formula, space group, functional, calculated bandgap energy [eV], measured
Ni2YSi3, I4/mmm, r²SCAN, 0.00, -
LiSO3Cl (lithium chlorosulfonate), C2/m, HSE06, 6.44, -
phenacite-type lithium zinc vanadate, -, DD-r²SCANH with spin-orbit coupling, 6.63, -
Y2SrS4, Fd-3m, HSE06, 3.53, "Y2SrS4 (orthorhombic, Pnma): band gap = 3.1 eV"
BiAuPd6, Fm-3m, r²SCAN+rVV10, 0.00, -
NbHfC2, P4/mmm, r²SCAN, 0.00, -
Cu2SrSi2, I4/mmm, r²SCAN, 0.00, -
BaTa2O6 (barium metatantalate), P4/mmm, HSE06, 3.66, BaTa2O6 (orthorhombic): band gap = 4.1 eV
InLiSiO4 olivine, -, HSE06, 5.15, -
AuAl5S8, F-43m, HSE06, 2.09, -
Ba2Sb2O5, P21/c, HSE06, 2.62, -
Mg2CaF6, Pbcn, r²SCAN, 7.95, -